Task: estimate the r2SCAN result for ilmenite-type magnesium metasilicate.
Answer: volumetric mass density 3.80 g/cm³, formation energy with respect to competing phases 109 meV atom⁻¹ and cohesive energy 5.94 eV atom⁻¹
In the lab, it shows a density of 3.8 g/cm³ (akimotoite).

Task: estimate the r2SCAN result for tetragonal Ge6Rh4Y (I-42m, tetragonal).
Answer: G 63 GPa and Young's modulus E 166 GPa

Task: estimate the r2SCAN result for hexagonal AgPrSn (P6_3mc, hexagonal).
Answer: volumetric mass density 7.87 g/cm³, formation energy with respect to competing phases -59 meV atom⁻¹ and DOS at the Fermi level 0.13 per eV per atom

Q: What does HSE06 give for tetragonal ordered PbZr0.75Ti0.25O3 (I4mm, tetragonal)?
A: The V/N is 14 Å³/atom.